r2SCAN+rVV10 predicts that the band of the skeletal bend at C bonded to O and Ru (mixed with the skeletal bend at Ru bonded to six C and O; bend of OH bonded to Ru and Si; the 3rd highest in wavenumber of 3 such; one mode per cell) at the reacting site after the step Ru(chd)(CO)3 → Ru(chd)(CO)2* + CO (chd = 1,3-cyclohexadiene) on (101) surface of α-cristobalite SiO2 with 4.9 Q³ silanols/nm² (supercell cross-section 1.6 nm²) (remark: such values missed their lab check in r2SCAN+rVV10; the product may have lower forms; less sure, as it couples to atoms that were held) has a harmonic wavenumber of 446 cm-1 and a harmonic frequency of the deuterated isotopologue (D replacing H) of 435 cm-1.